Task: estimate the PBEsol result for wurtzite GaN doped with 4.17% B on the cation sites (film orientation (0001), -3% biaxial strain, single quasi-random Ga₄₆B₂N₄₈ supercell, mono-domain) (remark: not checked against measurements).
Answer: piezoelectric tensor element e33 0.39 C/m², piezoelectric tensor element e31 -0.71 C/m², piezoelectric tensor element e15 -0.44 C/m² and substrate-clamped piezoelectric coefficient (e31,f) -0.80 C/m²

Task: estimate the rev-vdW-DF2 result for H₂O adsorbed on a bare CoSi₂(111) slab with a Si-Co-Si surface trilayer (adsorbed without dissociation, 0.91/nm²) (remark: not checked against measurements).
Answer: adsorption energy, defined as E(adsorbate/surface) − E(surface) − E(free adsorbate) -0.36 eV

Task: estimate the r2SCAN result for a Ga atom (bonded to 5 O; 3.45 Å from the defect) at interstitial H (charge -1; as H on metal; nearest metals In at 2.0 Å, In at 2.0 Å, In at 2.8 Å, In at 2.9 Å and In at 3.0 Å) in In-Ga-Zn oxide (amorphous, 3:1:1 metal atomic ratio) (remark: not checked against measurements; a learned potential made the glass; usually not the lowest form at this charge; includes a lasting rearrangement of the glass; without the cell's charged background, about 0.2 eV higher per unit of positive charge; with the core hole its sign may differ).
Answer: initial-state Ga 1s binding energy relative to the average for gallium in the defect-free film -0.37 eV and initial-state ΔBE(Ga 1s) vs. the same atom without the defect -0.11 eV

Task: estimate the scalar-relativistic CCSD(T) result for the Co–Tc pair (neutral atoms, isolated) (lowest state identified, spin-unrestricted SCF) (remark: unlike r2SCAN's).
Answer: net number of unpaired electrons at 0.35 Å 0.00 and net number of unpaired electrons at 1.6 Å 0.00